Computed values

Within r2SCAN meta-GGA, BaIr4Se8 (C2/m) is found to have an E_f of -0.71 eV per atom.
Within r2SCAN meta-GGA, VWB2 (Pmc21) is found to have an E_f of -0.69 eV per atom.
Cs2Sr2NpS6 (C2/m) was studied in r²SCAN+rVV10, where its E_f equals -1.78 eV per atom.
FeAl2Br8 (C2/m) was studied in r²SCAN+U+rVV10, where its E_f equals -1.13 eV per atom.
Within r2SCAN meta-GGA, In (P4_132) is found to have an E_f of 0.02 eV per atom.
TeSe2 (P2) was studied in r²SCAN+rVV10, where its E_f equals 0.02 eV per atom.
Within r²SCAN+rVV10, RbIrSe2 (P-3m1) is found to have an E_f of -0.74 eV per atom.
Ta8CN7 (Fm-3m) was studied in r2SCAN meta-GGA, where its E_f equals -0.95 eV per atom.
Within r2SCAN meta-GGA, LaCu2Al4 (Pnma) is found to have an E_f of -0.43 eV per atom.
Within r2SCAN meta-GGA, Sc3CoIr2Sn3 (P-62m) is found to have an E_f of -0.76 eV per atom.
La2ScAl (P2_1/m) was studied in r2SCAN meta-GGA, where its E_f equals -0.23 eV per atom.
La3Mn2N6 (I4/mmm) was studied in r2SCAN meta-GGA, where its E_f equals -1.12 eV per atom.
Within r²SCAN+rVV10, SnTc2F8 (C2/m) is found to have an E_f of -2.31 eV per atom.
Within r2SCAN meta-GGA, Cs2Th(BO3)2 (R-3m) is found to have an E_f of -2.88 eV per atom.
HgTcO4Cl (C2/m) was studied in r²SCAN+rVV10, where its E_f equals -1.17 eV per atom.
L21 AgAuZn2 was studied in r2SCAN meta-GGA, where its E_f equals -0.16 eV per atom.
Within r2SCAN meta-GGA, Li3Rh3GeO8 (R-3m) is found to have an E_f of -1.52 eV per atom.
Ca2Mg12Al7 (P-3) was studied in r2SCAN meta-GGA, where its E_f equals -0.04 eV per atom.
Within r2SCAN meta-GGA, CaPdF5 (Immm) is found to have an E_f of -2.61 eV per atom.
Within r2SCAN meta-GGA, HfTiRuRh (P4mm) is found to have an E_f of -0.82 eV per atom.
Within r2SCAN meta-GGA, Ag5Sb4 (I4/mmm) is found to have an E_f of 0.14 eV per atom.
BaAcTcN4 (P21/m) was studied in r2SCAN meta-GGA, where its E_f equals -0.96 eV per atom.
Within r2SCAN meta-GGA, Na6Hf2O7 (P-1) is found to have an E_f of -2.54 eV per atom.
Within r2SCAN meta-GGA, La4GaSi3 (Pmm2) is found to have an E_f of -0.79 eV per atom.